DFT results

[r2SCAN] diamond-cubic Ge in Fd-3m, Ru on Ge's site, at the measured lattice, charge 0 (remark: such values missed their lab check; one k-point can split like atoms by about 0.3 eV): initial-state Ge 2p BE shift vs. the perfect crystal (avg. of 4 atoms, 2.4 Å from defect center) = -0.36 eV, initial-state Ge 2p BE shift vs. the perfect crystal (avg. of 12 atoms, 4.0 Å from defect center) = -0.05 eV, initial-state Ge 2p core-level binding energy shift relative to the pristine crystal for an atom 4.7 Å from the defect center = -0.06 eV